Computed values

Q: What does DFT-HSE06 give for a neutral Fe vacancy defect (Vac_Fe) in B4 Fe3 La1 O12 (R32, No. 155) (40-atom supercell, referenced to the pure elements) (remark: not the ground state; doubtful: it includes the strain energy of another functional's geometry)?
A: The energy of formation is 11.00 eV.

Task: estimate the PET-OMAD-S (machine-learned potential) result for a neutral Si vacancy (site 1 of 6) in SnSi3C (R3m) (40-atom cell, from the pure elements).
Answer: energy of formation 2.52 eV

Q: What does DFT-r2SCAN give for a neutral P vacancy defect (Vac_P) (site 3 of 4) in B1 Ga3 In4 P8 (P2, No. 3) (32-atom supercell, referenced to the pure elements)?
A: The energy of formation is 2.34 eV.

Q: What does DFT-PBEsol give for a neutral Si vacancy defect (Va_Si) (next to 8 Mo, 1 Nb and 1 V) in niobium vanadium molybdenum silicide NbVMo8Si6 (C2, No. 5) (32-atom supercell, referenced to the pure elements)?
A: The energy of formation is 3.57 eV.